Ac3Al2RhO9 (#164) by DFT-r2SCAN -> energy separation ΔE to the next valence band 0.00 eV
RbLiB2Br8 (R-3) by r2SCAN+rVV10 -> effective mass of electrons in the (001) plane 0.95 m₀, electron effective mass me* along the c direction 24 m₀
Fr2IrF6 (#139) by DFT-r2SCAN -> formation enthalpy -2.41 eV atom⁻¹
CaGaAs (Pnma) by DFT-r2SCAN -> elastic tensor component C11 76.8 GPa, elastic tensor component C12 23.5 GPa, elastic tensor component C13 39.3 GPa, elastic tensor component C22 97.6 GPa, elastic tensor component C23 40.4 GPa, elastic tensor component C33 83.5 GPa
Ca5PtAg2 (Pbam) by DFT-r2SCAN -> interband imaginary permittivity ε″ at 3 eV 3.4, interband imaginary permittivity ε″ at 5 eV 3.0
BaMg2Zr2O7 (#139) by DFT-r2SCAN -> V/N 12.9 Å3/atom
Mg(XeF2)2(AsF6)2 (#55) by r2SCAN+rVV10 -> theoretical Eg^dir (with SOC) 3.72 eV
La2Pd3CuAl4 (#115) by DFT-r2SCAN -> V/N 19.5 Å3/atom
Ta2CoAu (#99) by DFT-r2SCAN (remark: metallic, and in good metals electrons carry most of the heat) -> Pugh's ratio B/G 2.89, speed of longitudinal sound waves 4.43 km s⁻¹, shear-wave speed cs 2.16 km s⁻¹, mean sound speed 2.42 km s⁻¹, Debye temp. 287 K, minimum lattice contribution to the thermal conductivity 0.77 W/mK
TlPuCl6 (R-3) by r2SCAN+rVV10 -> valence band effective density of states Nv at 300 K 4e+20 per cm³, spacing between the uppermost valence band and the next one of like spin 0.29 eV, separation of the valence-band edges of the two spin channels 0.05 eV
In2I2Br (#1) by r2SCAN+rVV10 -> 5s-projected electron count per In site in the occupied bands 1.7, indium 5s band centre (filled states only, valence band top at zero) -3.20 eV, 5p-projected electron count per In site in the occupied bands 1.1, 5p-projected electron count per I site in the occupied bands 5.2, iodine 5p band centre (filled states only, valence band top at zero) -2.18 eV, 4p-projected electron count per Br site in the occupied bands 5.3
LaFe9Ge4 (I4/mcm) by DFT-r2SCAN -> Vzz(La) -4.31 ×10²¹ V/m², La-site field-gradient asymmetry parameter 0.00, unsigned quadrupole coupling constant (QCC) of La 21.5 MHz, position of the highest-frequency peak in the lanthanum NQR spectrum 4.61 MHz, Vzz(Ge) -6.01 ×10²¹ V/m², Ge-site field-gradient asymmetry parameter 0.95